Calculated properties

Calculations on BiTaO4 in P-1 with SevenNet-l3i5 (machine-learned potential) yield an energy of formation of -2.24 eV/atom.
With PBEsol, we obtain for HfCoGe in No. 189 an energy of formation of -0.70 eV/atom.